First-principles data

r2SCAN predicts that a neutral O interstitial defect (O_i) in Hf5Si4 [P-31m] (54-atom host supercell) has a largest displacement of a host atom of 0.359 angstrom.

r2SCAN predicts that a neutral H interstitial defect (H_i) in YSc2S3 [P-3m1] (24-atom host supercell) has a largest displacement of a host atom of 0.227 angstrom.

r2SCAN predicts that a neutral Al interstitial (Al_i) in ScAl2 [Cmmm] (72-atom host supercell) has a largest displacement of a host atom of 0.901 angstrom.

HSE06 predicts that a neutral H interstitial defect (H_i) in CuAsO4 [I-4] (24-atom host supercell) has a largest displacement of a host atom of 0.357 angstrom.

r2SCAN predicts that a neutral N interstitial defect (N_i) in Ru5CuAl6 [Immm] (24-atom host supercell) has a largest displacement of a host atom of 0.315 angstrom.

r2SCAN+rVV10 gives a neutral Cl interstitial (Cl_i) in MnCl4 (manganese tetrachloride) [C2/c] (30-atom host supercell) a largest displacement of a host atom of 1.497 angstrom.

r2SCAN predicts that a neutral Ca interstitial in CaLa4Se5 [I4/m] (30-atom cell) has a largest displacement of a host atom of 0.486 angstrom.

r2SCAN gives a neutral O-site vacancy (VO) (site 1 of 3) in LaInO3 (lanthanum indate) [P21/m] (30-atom host supercell) a largest displacement of a host atom of 0.378 angstrom.

r2SCAN gives a neutral H interstitial defect (H_i) in Y2Pt4Ge3Si [P-4m2] (30-atom host supercell) a largest displacement of a host atom of 0.268 angstrom.

r2SCAN+D3(BJ) predicts that a neutral Te interstitial (Te_i) in Ti2SbTe2 [R-3m] (35-atom host supercell) has a largest displacement of a host atom of 2.665 angstrom.

r2SCAN predicts that a neutral Sb interstitial (Sb_i) in In4AsSb3 [Pm] (32-atom host supercell) has a largest displacement of a host atom of 1.343 angstrom.

HSE06 predicts that a neutral O interstitial (O_i) in gamma-sodium molybdate (28-atom host supercell) has a largest displacement of a host atom of 0.685 angstrom.

r2SCAN predicts that a neutral Ca interstitial (Ca_i) in CaZn4Si3 [P4/mmm] (32-atom host supercell) has a largest displacement of a host atom of 0.175 angstrom.

r2SCAN gives a neutral I-site vacancy (VI) (site 2 of 2) in Na2TlBiI6 [R3] (30-atom host supercell) (remark: doubtful: a reported test of magnetic order or of stability may not show what is said of it) a largest displacement of a host atom of 2.549 angstrom.

PBEsol gives a neutral O interstitial defect (O_i) in Hf2TiInN [P4/mmm] (30-atom host supercell) a largest displacement of a host atom of 0.264 angstrom.

r2SCAN gives a neutral B interstitial defect (B_i) in Ca3AuAl3Ge2 [P31m] (27-atom host supercell) a largest displacement of a host atom of 0.792 angstrom.

r2SCAN gives a neutral O interstitial defect (O_i) in SrPt3 [R-3m] (36-atom host supercell) a largest displacement of a host atom of 0.414 angstrom.

r2SCAN gives a neutral O interstitial defect (O_i) in YSc7 [Fm-3m] (32-atom host supercell) a largest displacement of a host atom of 0.107 angstrom.

PBEsol predicts that a neutral Co interstitial in UCoGa5 [P4/mmm] (28-atom cell) has a largest displacement of a host atom of 0.039 angstrom.

r2SCAN gives a neutral O interstitial defect (O_i) in MgZnSe2 [Cm] (24-atom host supercell) a largest displacement of a host atom of 1.183 angstrom.

r2SCAN gives a neutral Si interstitial (Si_i) in Ge2Si5C5 [P3m1] (48-atom host supercell) a largest displacement of a host atom of 1.812 angstrom.

r2SCAN predicts that a neutral H interstitial in Ba2ScTiO6 [Fm-3m] (30-atom cell) has a largest displacement of a host atom of 0.233 angstrom.

r2SCAN predicts that a neutral Ga antisite on the P site (GaP) (next to 1 B) in GaAl2BP4 [P3m1] (32-atom host supercell) has a largest displacement of a host atom of 0.181 angstrom.

r2SCAN gives a neutral F interstitial defect (F_i) in Ga6AlAs7 [C2] (56-atom host supercell) a largest displacement of a host atom of 0.413 angstrom.

r2SCAN predicts that a neutral Ag interstitial (Ag_i) in FrAgGeF6 [P312] (27-atom host supercell) has a largest displacement of a host atom of 0.337 angstrom.

r2SCAN gives a neutral Hf interstitial (Hf_i) in Hf5Ga2N3 [R-3m] (40-atom host supercell) a largest displacement of a host atom of 1.873 angstrom.

PBEsol gives a neutral Li interstitial in Ge3Si13 [Pmm2] (32-atom cell) a largest displacement of a host atom of 0.086 angstrom.

r2SCAN gives a neutral B interstitial (B_i) in Sc4BBrCl4 [C2/m] (30-atom host supercell) a largest displacement of a host atom of 0.600 angstrom.

r2SCAN predicts that a neutral Ga interstitial (Ga_i) in Ga4AlP4As [I-4m2] (50-atom host supercell) has a largest displacement of a host atom of 0.195 angstrom.

r2SCAN gives a neutral S interstitial in Mg2Cd3SSe4 [Cm] (30-atom cell) a largest displacement of a host atom of 1.246 angstrom.

PBEsol predicts that a neutral H interstitial defect (H_i) in LiCaUF8 [I-4] (33-atom host supercell) has a largest displacement of a host atom of 0.543 angstrom.

r2SCAN predicts that a neutral F vacancy (site 3 of 4) in InNH5OF4 [P-1] (24-atom cell) (remark: doubtful) has a largest displacement of a host atom of 0.832 angstrom.